DFT results

Q: What does PBEsol give for Tl2NaIrF6 (Fm-3m)?
A: The mean atomic volume is 15.4 Å^3/atom.

Q: What does PET-OMAD-S (machine-learned potential) give for SrLaAu2P2 (P-3m1) (remark: without LO-TO splitting)?
A: The highest phonon wavenumber at q = 0 (without LO–TO splitting) is 255 1/cm.